Computed values

CdZn4S5 [R3m] was studied in PBE, where its lattice parameter along the a axis equals 3.911 Å and its cell length c equals 48.28 Å.
Within r²SCAN, arsenic-site tin (Sn_{As}) (next to 4 In) in ordered In0.8Ga0.2As [No. 44] (10% Sn) is found to have a lattice parameter along the a axis of 4.221 Å, a lattice parameter b of 21.57 Å, a cell length c of 6.121 Å, a mean distance between the dopant and its 4 nearest neighbours of 2.772 Å and an atomic volume change ΔΩ/Ω0 of 2.128 %.